PBEsol on HSE06 geometries gives Be on C's site next to Be on C's site in C (space group Fd-3m) (charge +1, spin 1/2, about Cs symmetry, nucleus: Be with 6 C at 1.60 to 1.97 Å and 1 Be at 1.84 Å, part of the defect, 3.22 Å from the atom with the most spin) an isotropic ⁹Be hyperfine coupling a of 0.55 MHz, an axial ⁹Be hyperfine coupling b (A∥ = a + 2b) of -1.07 MHz, a quadrupole coupling eQVzz/h of ⁹Be of 1.70 MHz and a net spin on the atom (in its Voronoi cell) of 0.025 electrons.